At the PBE+D3(BJ) level, Bi_Te (site 3 of 4) in Mo4SSe3Te4 [P3m1, #156] (1/12 substitution) shows a lattice constant a of 3.362 Å, a lattice constant c of 26.32 Å, a mean distance from the doped site to its 3 nearest neighbours of 2.889 Å and a change in volume per atom of -0.246 %.